{"formula": "Ta-Nb-Mo compound Ta4NbMo7", "sg": "No. 139", "xc": "BEEF-vdW", "D(E) averaged from about 0.4 eV below to about 0.4 eV above E_F [states/eV per atom]": 0.660}
{"formula": "Pd2Pt2Ge", "sg": "Pm", "xc": "BEEF-vdW", "D(E) averaged from about 0.4 eV below to about 0.4 eV above E_F [states/eV per atom]": 0.601, "mixing energy relative to Pd4Ge and Pt4Ge in the Cmmm structure [meV/atom]": -12.60}
{"formula": "V2IrRh5", "sg": "I4/mmm", "xc": "r2SCAN", "D(E) averaged from about 0.4 eV below to about 0.4 eV above E_F [states/eV per atom]": 0.655, "ω_max(Γ) of the simulation cell [1/cm]": 282.4, "mixing energy relative to VIr3 and VRh3 in the Pm-3m structure [meV/atom]": -4.740}
{"formula": "ordered ZrS0.5Te1.5", "sg": "No. 8", "xc": "r2SCAN+D3(BJ)", "D(E) averaged from about 0.4 eV below to about 0.4 eV above E_F [states/eV per atom]": 0.183}
{"formula": "YCoSi (yttrium cobalt silicide)", "sg": "No. 129", "xc": "r2SCAN+rVV10", "D(E) averaged from about 0.4 eV below to about 0.4 eV above E_F [states/eV per atom]": 0.608, "electron spin polarization in an energy window around E_F [%]": 7.82, "largest atomic spin magnetic moment [μ_B]": 0.122}
{"formula": "Zr-Ag-Au-In compound Zr8AgAuIn2", "sg": "No. 12", "xc": "LAK", "D(E) averaged from about 0.4 eV below to about 0.4 eV above E_F [states/eV per atom]": 0.812}
{"formula": "Nb6C3N2", "sg": "No. 12", "xc": "HSE06", "D(E) averaged from about 0.4 eV below to about 0.4 eV above E_F [states/eV per atom]": 0.310}
{"formula": "AgPS", "sg": "Pnma", "case": "at 1.5 GPa", "xc": "LDA", "D(E) averaged from about 0.4 eV below to about 0.4 eV above E_F [states/eV per atom]": 0.077}
{"formula": "Pt-Ag compound Pt4Ag", "sg": "No. 12", "xc": "PBEsol", "D(E) averaged from about 0.4 eV below to about 0.4 eV above E_F [states/eV per atom]": 1.189}
{"formula": "Ca2PdAu", "sg": "Immm", "xc": "r2SCAN", "D(E) averaged from about 0.4 eV below to about 0.4 eV above E_F [states/eV per atom]": 0.435}
{"formula": "Sc-Pd-Ni compound ScPdNi4", "sg": "No. 216", "xc": "PBEsol", "D(E) averaged from about 0.4 eV below to about 0.4 eV above E_F [states/eV per atom]": 1.284}
{"formula": "Zr3Te2 (zirconium telluride)", "sg": "No. 139", "xc": "rVV10", "D(E) averaged from about 0.4 eV below to about 0.4 eV above E_F [states/eV per atom]": 0.740}
{"formula": "face-centered cubic ruthenium", "xc": "r2SCAN+rVV10", "D(E) averaged from about 0.4 eV below to about 0.4 eV above E_F [states/eV per atom]": 1.057}
{"formula": "MgAgF4 (magnesium silver fluoride)", "sg": "No. 14", "xc": "PBEsol+SOC", "D(E) averaged from about 0.4 eV below to about 0.4 eV above E_F [states/eV per atom]": 0.343}
{"formula": "Mn2AlSi (manganese aluminum silicide)", "sg": "No. 71", "xc": "optB88-vdW+SOC", "D(E) averaged from about 0.4 eV below to about 0.4 eV above E_F [states/eV per atom]": 0.629, "largest atomic spin magnetic moment [μ_B]": 1.927, "magnitude of the largest atomic orbital magnetic moment [μ_B]": 0.025}
{"formula": "SrTaP2O8", "sg": "C2/m", "case": "+2% biaxial strain in the (001) plane", "xc": "MN15-L", "D(E) averaged from about 0.4 eV below to about 0.4 eV above E_F [states/eV per atom]": 0.256}
{"formula": "Y2SbSe", "sg": "C2/m", "xc": "r2SCAN", "D(E) averaged from about 0.4 eV below to about 0.4 eV above E_F [states/eV per atom]": 0.376, "ω_max(Γ) of the simulation cell [1/cm]": 187.8}
{"formula": "ordered InAs0.75P0.25", "sg": "No. 221", "xc": "r2SCAN+D4", "D(E) averaged from about 0.4 eV below to about 0.4 eV above E_F [states/eV per atom]": 0.483, "mixing energy relative to InP and InAs in the Fm-3m structure [meV/atom]": 8.492}
{"formula": "RhNiZn2", "sg": "I4/mmm", "xc": "optB88-vdW", "D(E) averaged from about 0.4 eV below to about 0.4 eV above E_F [states/eV per atom]": 0.420}
{"formula": "ordered Ba0.25Sr0.75GaIn", "sg": "No. 6", "xc": "HSE06", "D(E) averaged from about 0.4 eV below to about 0.4 eV above E_F [states/eV per atom]": 0.247}
{"formula": "Ba-Zn-Ga-Sn compound BaZn2GaSn", "sg": "No. 42", "xc": "GAM", "D(E) averaged from about 0.4 eV below to about 0.4 eV above E_F [states/eV per atom]": 0.360}
{"formula": "ordered Sc3Al0.5Ga0.5N", "sg": "No. 225", "xc": "r2SCAN", "D(E) averaged from about 0.4 eV below to about 0.4 eV above E_F [states/eV per atom]": 0.431, "ω_max(Γ) of the simulation cell [1/cm]": 519.3, "mixing energy relative to Sc3GaN and Sc3AlN in the Pm-3m structure [meV/atom]": 0.718}
{"formula": "Zr-Fe compound Zr2Fe", "sg": "No. 140", "xc": "AM05", "D(E) averaged from about 0.4 eV below to about 0.4 eV above E_F [states/eV per atom]": 1.101}
{"formula": "SrMoO3", "sg": "C2/m", "xc": "HISS", "D(E) averaged from about 0.4 eV below to about 0.4 eV above E_F [states/eV per atom]": 0.292}